| crystal | space group | case | functional | remark | result |
|---|---|---|---|---|---|
| Ba2AgAu4Bi3 | P-4m2 | - | rev-vdW-DF2 | - | V/N 29 Å^3/atom |
| ScZr2Al | P4/mmm | - | vdW-DF-cx | doubtful: it includes the strain energy of another functional's geometry | heat of formation -0.3 eV/atom |
| CsAcSeTe | R3m | - | HSE06 hybrid DFT | - | lattice parameter along the a axis 4.751 Å; c 26.06 Å; density 5.538 g/cm3; mean NN distance 3.352 Å; minimum first-shell distance around Te 3.338 Å; distance from Te to its farthest first-shell neighbor 3.338 Å |
| In2Bi2Se5 | P-3m1 | -4.5% isotropic strain within the (0001) plane | rVV10 | - | E_strain 26.81 meV per atom; direction-averaged in-plane stress σip (positive for tension) -3.423 GPa |
| NaAuHPS4 | P1 | - | r2SCAN meta-GGA | - | average ε∞ 4.082; isotropically averaged refractive index n(λ → ∞) 2.020 |
| LiAgGa2S4 | I-4 | - | PET-MAD-S 1.6 (machine-learned potential) | without LO-TO splitting | highest Γ-point phonon frequency 357 cm^-1 |
| Sr3Al2As4 | C2/c | - | DFT (PBEsol) | without LO-TO splitting | highest Γ-point phonon frequency 344 cm^-1 |
| zinc-blende BeS | F-43m | +2% strain applied along the [110] axis | DFT (PBEsol) | - | V/N 14 Å^3/atom |